DFT results

Formula, Space group, System, Method, Remark, Average electron effective mass [m0], experiment
SrCaSn2O6, Imm2, -, TASK, -, 0.38, -
tantalum vanadium sulfide Ta3VS10, "Amm2, #38", -, r2SCAN, doubtful, 2.20, -
ScPb2NbO6, P4/mmm, -, WC, doubtful, 0.43, -
BaSr2Sn3O9, P4/mmm, -1.5% biaxial strain in the (001) plane, PBEsol, -, 0.20, -
AlBN2, "Pmm2, #25", at 2 GPa, LDA, -, 0.51, -
tin silicide SnSi5, "P3m1, #156", -, r2SCAN, doubtful: the gap is so narrow that the bands may be inverted, 0.28, -
Hg4GaVO8, F222, +1.8% shear strain between [001] and [010], vdW-DF-C09, doubtful: the differences between the cells may be largely numerical noise or rounding, 0.40, -
indium gallium aluminum oxide InGaAl2O6, "R3, #146", -, SCAN, -, 0.33, -
InB3N3P, "Pmm2, #25", -, r2SCAN+D3(BJ), doubtful, 0.59, -
15R-ZnS, R3m, -2.4% uniaxial strain along [11-20], PBEsol, -, 0.17, unstrained ZnS (phase not stated): electron mass 0.28 m_e (300 K)
RhF3, R-3c, -, RPBE, doubtful, 7.57, -
tin selenide SnSe2, -, free-standing 2D crystal, PBE, -, 0.33, -
BaAl2ZrO6, P4/mmm, -, LDA, -, 0.60, -
phenacite-type Ge3N4, -, -, r2SCAN+D3(BJ), -, 0.26, -
InBa2PO6, "P4/mmm, #123", -, r2SCAN, -, 0.26, -
γ-Zn3P2O8, -, -, PBEsol, -, 0.43, -